Simulation summary

crystal, space group, system, method, mean atomic volume [Å^3/atom]
Lu12AuTa3O26(O2), #3, -, r²SCANh, 12.9
Hf2Si2SbAs, #51, -, r²SCAN, 18.8
Sn7Ge15IrO44(AsO4), #1, spin-restricted, r²SCANh, 13.1
CuPt2O3, P2/m, -, r²SCAN, 12.2
CsAgTe, #51, -, r²SCAN, 41.5
Ca4Be3Au2N4, #38, -, r²SCAN, 16.1
Hf4N5, #12, -, r²SCAN, 12.7
ThPd8, #139, -, r²SCAN, 16.5
MnFeGe, #189, -, r²SCAN, 13.1
Cs2Sc5MgIr8Ge2, #139, -, r²SCAN+rVV10, 19.8
Th2RhP, #63, -, r²SCAN, 24.4
V2CuAl5, #123, -, r²SCAN, 14.3